DFT results

Pd2 Pt1 V1 (P4/mmm)
functional: PBEsol
mean atomic volume: 14.2 A^3/atom

Mg1 N1 Sc2 Ti1 (P4/mmm)
functional: LDA
near-Fermi-level density of states (DOS, window half-width ≈ 0.4 eV): 0.797 states/eV per atom

Al3 Ni5 (Cmmm), ε_biax = -1% in the (100) plane
functional: HSE06
mean atomic volume: 11.3 A^3/atom

Ca2 Ga1 In3 Te8 (Pm), ε_biax = +2.4% in the (010) plane
functional: HSE06
calculated energy gap: 1.50 eV

Ag4 Hf1 Mg1 (Cmmm)
functional: PBEsol
mean atomic volume: 17.5 A^3/atom

Cd2 S1 Te3 Zn2 (Pm)
functional: r2SCAN
E_f: -0.56 eV atom⁻¹

Rh5InAl4 (P4/mmm)
functional: r2SCAN
a-axis lattice constant: 2.972 angstrom
c: 15.71 angstrom
crystallographic density Dx: 8.824 g/cm^3
mean nearest-neighbour distance: 2.583 angstrom

Na2Al2PoTe3 (Fmm2)
functional: vdW-DF-C09
electron effective mass: 0.27 m_0

Al1 Mg4 (Immm)
functional: optPBE-vdW
E_f: 0.00 eV atom⁻¹

Ag2 Ni1 Y3 (C2/m)
functional: MACE-MPA-0 (machine-learned potential)
mean atomic volume: 22.8 A^3/atom

Cd8 S6 Se1 Te1 (Pm)
functional: r²SCAN+D3(BJ)-ATM
electron effective mass: 0.14 m_0

Ta2Nb3TiC6 (P3m1)
functional: MACE-MPA-0 (machine-learned potential)
lowest zone-centre optic mode frequency (negative when imaginary): 82.89 cm^-1

Al2 As2 In4 N1 Sb3 (Pm)
functional: PBEsol
transverse elastic wave velocity in the polycrystal: 2.154 km/s
Debye temperature from elastic wave velocities: 240.1 K

GaAl3AsSb3 (R3m)
functional: HSE06
calculated Eg^dir: 0.877 eV

Ge1 O4 Si1 (Cmmm), ε_biax = +1.6% in the (010) plane
functional: PBEsol
mean atomic volume: 8.9 A^3/atom

Al1 Cu4 Rh1 (P4/mmm)
functional: PBEsol
bulk modulus B0: 173 GPa

HfTi2Ru3Al6 (Imm2)
functional: vdW-DF3-opt1
mean atomic volume: 14.7 A^3/atom

Ga2 In1 P1 Sb2 (I-4m2)
functional: r2SCAN
crystallographic density Dx: 5.284 g/cm^3
mean nearest-neighbour distance: 2.576 angstrom
a-axis lattice constant: 4.261 angstrom
c: 18.30 angstrom
mean bond length between the Sb site and its 4 nearest neighbours: 2.701 angstrom

N6 Ta3 Ti1 V2 (R32)
functional: PET-OMat-S (machine-learned potential)
isotropic shear modulus μ (Hill approximation): 151.9 GPa
VRH Young's modulus: 394.6 GPa
elastic constant C11: 548.1 GPa
elastic constant C12: 213.3 GPa
elastic constant C13: 204.0 GPa
elastic constant C33: 603.3 GPa

B4 V1 Zr1 (P6/mmm), (2,2) superlattice
functional: r2SCAN
mean atomic volume: 9.0 A^3/atom

InAl5P3Bi3 (P3m1), on the lattice of InAl5P3Sb3
functional: HSE06
calculated energy gap: 0.00 eV

L12 FePd3
functional: LDA
mean atomic volume: 13.6 A^3/atom

BaSO4 (Cmcm)
functional: PBEsol
remark: doubtful
mh* (harmonic average over directions): 5.562 m_0

Al2 Cu1 Hf2 Ni3 (P-4m2)
functional: HSE06
mean atomic volume: 14.1 A^3/atom